First-principles data

At the transition-state theory on optB88-vdW//r2SCAN+rVV10 level, the reaction [C2H3O2]* + Mo(CO)6 → [C2H3O2]Mo(CO)5* + CO at a full inhibitor layer of acetic acid (bound by AcOH + OH* → C2H3O2* + H2O; 3.4 per nm²) on amorphous SiO2 surface with an OH density of 4.1 nm⁻² (in-plane cell area 1.45 nm², pressure of the gas 10 Pa) (remark: not checked against measurements; one patch of a glass that a learned potential made; the slab has a lower form; with estimated vibrations) shows a Arrhenius activation energy of desorption of the gaseous product (250 °C) of 0.17 eV and a log10 of the rate constant of desorption of the gaseous product in s⁻¹ (250 °C) of 11.9.